crystal & space group & case & method & result \\
\hline
Cu$_{6}$InSn & P$\bar{6}$m2, hexagonal & on the lattice of Ag6InSn & PBEsol & DOS near E$_{F}$ (about ±0.2 eV) 0.368 states/eV per atom \\
Mg$_{2}$Pt$_{4}$B & Cmmm, orthorhombic & -3% biaxial strain in the (001) plane & LDA & DOS near E$_{F}$ (about ±0.2 eV) 0.300 states/eV per atom \\
Ge$_{2}$Si & I4/mcm, tetragonal & - & SG4 & DOS near E$_{F}$ (about ±0.2 eV) 0.404 states/eV per atom \\
BaAuP & P$\bar{6}$m2, hexagonal & +1.5% uniaxial strain along [0001] & LDA & DOS near E$_{F}$ (about ±0.2 eV) 0.191 states/eV per atom; ΔE vs. the undeformed cell 1.600 meV atom⁻¹; uniaxial normal stress (compression negative) 1.166 GPa \\